| crystal | symmetry | system | theory | N(E) within ~0.2 eV of EF [states/eV per atom] |
|---|---|---|---|---|
| Al₂Co₃W(101) slab | P4/mmm | film thickness 7.9 Å | r2SCAN meta-GGA | 0.649 |
| WTa(311) slab | Fd3̄m | film thickness 3.9 Å | HSE06 hybrid DFT | 0.897 |